DFT results

r²SCAN gives an extra W atom in amorphous Zr2Al2O7 (charge +4, Fermi level at mid-gap, mean over cells' lowest sites) (remark: not checked against measurements; a learned potential made the glass) a solution energy (against bulk W) of 1.81 eV and a solution energy (against a free W atom) of -6.12 eV.
r²SCAN predicts that platinum replacing boron in zirconium boride in P6/mmm, hexagonal (remark: not checked against measurements; may not be converged with the cell's size) has a solution energy (against bulk Pt and bulk B) of 3.49 eV.
r²SCAN gives scandium replacing titanium in RuTi in Pm-3m, cubic (remark: not checked against measurements) a solution energy (against bulk Sc and bulk Ti) of 0.30 eV.
rev-vdW-DF2 on r2SCAN+rVV10 geometries gives one Ne atom in amorphous phase of ZnSnO3 (at the minimum-energy site of one simulation cell, centre 2.23 Å from the closest atom of the guest-free glass, closest contact Ne···O = 2.47 Å) (remark: not checked against measurements; a learned potential made the glass; a lower site may be missing) a solution energy (from the free gas, negative if bound) of 0.80 eV.
r²SCAN predicts that niobium replacing ruthenium in Ru2Al3 in I4/mmm, tetragonal (remark: not checked against measurements) has a solution energy (against bulk Nb and bulk Ru) of 1.80 eV.
PBE0-D3(BJ) on r2SCAN+rVV10 geometries predicts that one N2 molecule in amorphous GeO2 (at one cell's lowest site, centred 3.13 Å from the nearest atom of the undisturbed glass, closest contact N to O 3.08 Å) (remark: not checked against measurements; a learned potential made the glass) has a solution energy (from the free gas, negative if bound) of -0.26 eV.
HSE06 on r2SCAN geometries gives an interstitial Be in organosilicate glass (SiCOH) with CH2 making up a quarter of the inter-silicon bridges (q = 0, ensemble mean over amorphous models, lowest-energy site in each) (remark: not checked against measurements; the glass is a bond-switching model) a solution energy (against a free Be atom) of -2.78 eV.
optB86b-vdW on r2SCAN geometries gives lanthanum replacing hafnium in hafnium(IV) carbide in Fm-3m, cubic (remark: not checked against measurements) a solution energy (against bulk La and bulk Hf) of 4.93 eV.